B2GP-PLYP-D3(BJ)//ωB97X-D3(BJ) gives gaseous SnMe3(OAc) (name: (acetato)trimethyltin) (remark: not checked against measurements) a vertical ionization potential of 9.83 eV and an adiabatic ionization potential of 8.30 eV.
B2GP-PLYP-D3(BJ)//ωB97X-D3(BJ) predicts that gaseous NtBu (name: tert-butylnitrene) (remark: not checked against measurements) has a vertical ionization potential of 10.14 eV, an adiabatic ionisation potential (AIP) for forming the rearranged cation of 6.01 eV, a VEA of 0.06 eV and a vertical detachment energy (VDE) of the anion of 0.31 eV.
ωB97M-V//ωB97X-D3(BJ) predicts that gaseous Ta(NtBu)(NEt2) (name: (tert-butylimido)(diethylamido)tantalum) (remark: not checked against measurements) has a vertical ionization potential of 6.11 eV, an adiabatic ionisation potential (AIP) for forming the rearranged cation of 5.83 eV, a VEA of 0.35 eV and an adiabatic EA of 0.69 eV.
B2GP-PLYP-D3(BJ)//ωB97X-D3(BJ) predicts that gaseous TeH(OSiMe3) (name: hydrido(trimethylsiloxo)tellurium) (remark: not checked against measurements) has a vertical ionization potential of 8.28 eV, an adiabatic ionization potential of 7.93 eV, an adiabatic EA of 1.03 eV and a vertical detachment energy (VDE) of the anion of 2.26 eV.
B2GP-PLYP-D3(BJ)//ωB97X-D3(BJ) gives gaseous BeI2 (name: beryllium diiodide) (remark: not checked against measurements) a vertical ionization potential of 9.73 eV, an adiabatic ionization potential of 9.77 eV, an adiabatic EA of 0.66 eV and a vertical detachment energy (VDE) of the anion of 1.61 eV.
PBE0-D3(BJ)//ωB97X-D3(BJ) predicts that gaseous SiF4(PMe3) (name: tetrafluoro(trimethylphosphine)silicon) (remark: not checked against measurements) has a vertical ionization potential of 9.77 eV and a first adiabatic ionization energy (cation fragmented but still loosely held together) of 7.76 eV.
r²SCAN-D4//ωB97X-D3(BJ) gives gaseous GaH2(NiPr2) (name: (diisopropylamido)dihydridogallium) (remark: this method's mean absolute error is over its lab check's limit) a vertical ionization potential of 7.74 eV.
B2GP-PLYP-D3(BJ)//ωB97X-D3(BJ) predicts that gaseous nPr (name: propyl radical) (remark: not checked against measurements) has a vertical ionization potential of 8.33 eV and an adiabatic ionisation potential (AIP) for forming the rearranged cation of 7.19 eV.